Al5InP6 (No. 21), (001) biaxial strain, ε = -1.5% by GGA-PBEsol → volume 20.9 Å³/atom
Ga2Rh2ZrHfMg2 (No. 42) by GGA-PBEsol (remark: doubtful) → energy relative to the P-4m2 order with 100% unlike pairs 28.74 meV/atom